First-principles data

Cl on the Ru site at the coincidence interface between RuAl(110) and Ti-terminated TiN(111) (solute coverage 1 atom per 1.64 nm², 13:21 coincidence cell, 11.3° rotation, TiN strained 1.7% and -1.2%) was studied in DFT (r2SCAN) (remark: not checked against measurements; an idealized interface, with no sites tried inside the TiN; the conductor would break within itself first), where its surface segregation energy from a substitutional site in bulk RuAl to the TiN fracture surface (negative if favorable) equals -5.98 eV.